Simulation summary

Calculations on charge-compensated Tm-doped tetragonal Hf0.5Zr0.5O2 (P42/nmc) with Tm on 6.25% of cation sites and vacancies on 1.56% of O sites (fully relaxed, single Hf15Zr15Tm2O63 SQS) with r²SCAN+rVV10 yield an effective coordination number of Tm of 7.7, a mean bond length at Tm sites of 2.299 Å, an effective coordination number of Hf of 6.6, a mean bond length at Hf sites of 2.138 Å, an effective coordination number of Zr of 6.9 and a mean bond length at Zr sites of 2.162 Å. Calculations on tetragonal (P42/nmc) Hf0.5Zr0.5O2 with Tm on 12.5% of the cation sites and compensating vacancies on 3.12% of the O sites (stress-free, one quasi-random Hf14Zr14Tm4O62 cell) with r²SCAN+rVV10 yield an effective coordination number of Tm of 7.7, a mean bond length at Tm sites of 2.305 Å, an effective coordination number of Hf of 6.9, a mean bond length at Hf sites of 2.145 Å, an effective coordination number of Zr of 6.8 and a mean bond length at Zr sites of 2.155 Å.